Computed values

GGA-PBE run on SnGeSi2O8 (space group No. 5) finished: v_L (polycrystal) = 3.823 km s⁻¹, S-wave velocity of the polycrystalline material = 2.673 km s⁻¹, Debye temperature from elastic constants = 341.1 K
LDA run on Ga2AlP3 (space group No. 156), (11-20) surface, 3.8-Å-thick slab finished: IP = 5.87 eV
rigid-ion Morse (force field) run on rock-salt NiO, (001) surface, 6.3-Å-thick slab (remark: not the ground state) finished: γ_surf = 1.11 J m⁻²
PET-OMat-S (machine-learned potential) run on Cs2CuF6 (space group No. 225), neutral N in an interstitial position, pure-element reservoirs, 36-atom supercell finished: energy of formation = 0.53 eV
GGA-PBEsol run on GaAlP2 (space group No. 160), neutral P vacancy (next to 3 Al and 1 Ga), periodic cell with 28 atoms finished: mean radial displacement of the defect's first coordination shell (positive outward) = -0.224 Å, maximum host-atom displacement = 0.248 Å
GGA-PBE run on HfZrSi2S2 (space group Imma) finished: formation enthalpy = -1.18 eV per atom
r²SCAN run on chalcopyrite CuGaSe2, (110) surface, 9.8-Å-thick slab finished: calculated bandgap energy = 1.36 eV [lab value: bulk CuGaSe2 (chalcopyrite, I-42d): band gap 1.68 eV]
MACE-MPA-0 (machine-learned potential) run on Ge2Sb2Se3S2 (space group No. 8) finished: maximum zone-centre phonon frequency ω_max of the modelled cell = 250.1 1/cm
r²SCAN run on Th2SiGeO8 (space group No. 119) finished: cell volume per atom = 13.9 Å³ per atom
r2SCAN+D4 run on GaAl4As5 (space group No. 8), (010) surface, 8.0-Å-thick slab (remark: doubtful: it includes the strain energy of another functional's geometry) finished: γ_surf = 0.93 J m⁻²
GGA-PBEsol run on CoCuAl (space group I4mm), (100) surface, 7.2 Å film finished: vacuum work function = 4.42 eV
rVV10 run on GaS (space group No. 166), ultrathin sheet, number of layers: 2 finished: cleavage energy E_cl = 0.32 J m⁻²